Computed values

PET-OMat-S (machine-learned potential) gives D03 Fe3Si ([001] axis strained uniaxially by +1.2%) an E_strained − E_unstrained of 0.625 meV per atom and a tension-positive uniaxial stress of 1.591 GPa.